crystal; symmetry; system; method; remark; result; measured
bixbyite gadolinia; -; gadolinium-site lutetium (site 1 of 2), 1 in 16; HSE06; -; "calculated width of the largest electronic gap close to E_F 5.035 eV; calculated highest occupied to lowest unoccupied eigenvalue gap 5.035 eV; total magnetization of the cell 105 μB; largest on-site spin moment 6.929 μB"; undoped Gd2O3 (bixbyite, Ia-3): band gap 5.3 eV
Cu3O2F2; P21/c; (010) surface, 6.0 Å film; GGA-PBEsol; doubtful: two programs disagree under PBEsol; largest on-site spin moment 0.448 μB; -